DFT results

Crystal, Space group, Method, Remark, Highest optical phonon frequency at Γ [cm⁻¹]
Sr3MgV2O9, "P-3m1, No. 164", r2SCAN meta-GGA, has imaginary modes; without LO-TO splitting, 845
AgSeF6, "P312, No. 149", r2SCAN meta-GGA, has imaginary modes; without LO-TO splitting, 452
K2CaThSe4, P2/m, r²SCAN+rVV10, without LO-TO splitting, 213
LiPbP3O9, "P-1, No. 2", r2SCAN meta-GGA, without LO-TO splitting, 1288
Li7UO6, R3, r²SCAN+U, without LO-TO splitting, 702
Sm2ThS5, "Pnma, No. 62", r2SCAN meta-GGA, without LO-TO splitting, 346
RhPO4, Imma, r2SCAN meta-GGA, without LO-TO splitting, 1176
Sr3O2(PO4), "Cmc21, No. 36", r2SCAN meta-GGA, without LO-TO splitting, 1022
SrAlRuO6, P312, r2SCAN meta-GGA, without LO-TO splitting, 746
Ti2GeSi3, "Pmmn, No. 59", r2SCAN meta-GGA, without LO-TO splitting, 408
BaSr11Al4O16F4, "P422, No. 89", r2SCAN meta-GGA, without LO-TO splitting, 817
CsCl-type YbAg, -, r2SCAN meta-GGA, without LO-TO splitting, 105
BaEuSiS4, "P21/m, No. 11", r²SCAN+rVV10, has imaginary modes; without LO-TO splitting, 546
Fe(TeO3)F, "P21/c, No. 14", r²SCAN+U, without LO-TO splitting, 775
Ba3AlO4, "Pnma, No. 62", r2SCAN meta-GGA, without LO-TO splitting, 749
Fe6Ge2Si, "P-62m, No. 189", r2SCAN meta-GGA, without LO-TO splitting, 444